First-principles data

| Compound | Case | Functional | Remark | Result |
|---|---|---|---|---|
| amorphous Ga-Zn oxide (Ga:Zn = 1:5) | Zn atom (neighbours O at 1.93, 1.95 and 2.03 Å; H at 1.64 Å; nearest metal Zn at 2.58 Å; 1.64 Å from the defect) at interstitial H (charge -1; as H on metal; nearest metals Zn at 1.6 Å, Zn at 1.7 Å, Zn at 3.1 Å, Zn at 3.5 Å and Ga at 3.5 Å) | HSE06 on r²SCAN geometries | such values missed their lab check; a learned potential made the glass; usually not the lowest form at this charge; includes a lasting rearrangement of the glass; the sign means little, as η is near 1 | C_Q(⁶⁷Zn) 18.3 MHz; η (EFG) 0.91 |
| amorphous oxide of In and Zn in the atomic ratio 1:3 | Zn atom (bonded to 4 O; 3.91 Å from the defect) at an O vacancy holding one H (charge +1; as H on metal; the missing O was bonded to 1 In and 3 Zn; nearest metals In at 1.8 Å, Zn at 2.1 Å, Zn at 2.2 Å, Zn at 2.2 Å and In at 3.3 Å) | LAK on r²SCAN geometries | such values missed their lab check; a learned potential made the glass | C_Q(⁶⁷Zn) 16.6 MHz |
| amorphous oxide of Ga and Zn in the atomic ratio 1:2 | Zn atom (bonded to 4 O; 3.74 Å from the defect) at an O vacancy (charge +2; the missing O was bonded to 3 Zn; nearest metals Zn at 1.8 Å, Zn at 1.9 Å, Ga at 3.0 Å, Ga at 3.1 Å and Ga at 3.2 Å) | LAK on r²SCAN geometries | such values missed their lab check; a learned potential made the glass; includes a lasting rearrangement of the glass | C_Q(⁶⁷Zn) 37.7 MHz |
| amorphous oxide of In and Zn in the atomic ratio 1:2 | Zn atom (bonded to 4 O at 1.96 to 2.03 Å), defect-free, quenched sample 5 | HSE06 on r²SCAN geometries | such values missed their lab check; a learned potential made the glass | C_Q(⁶⁷Zn) 21.2 MHz |